At the PBEsol level, the band of the Al-C stretch of CH3 bonded to Al and Ru (mixed with the Al-O stretch of O bonded to Al and three Ru; the higher in wavenumber of 2 such; one mode per cell) at the reacting site after the step AlMe3 → AlMe2* + Me* on Ru(0001), with a quarter layer of O in hcp hollows (2×2) (1.0 nm² cell) (remark: not checked against measurements; the product may have lower forms) shows an integrated IR absorption intensity per cell, polarised along the surface normal of 2.0 km/mol.